DFT-r2SCAN run on Sc3NiZn2 in P4/mmm finished: shear modulus = 47.2 GPa, tensile modulus = 121 GPa, Poisson's ratio = 0.28, density = 5.14 g/cm³, bulk modulus of elasticity = 91.5 GPa, universal anisotropy index (5G_V/G_R + K_V/K_R − 6) = 0.66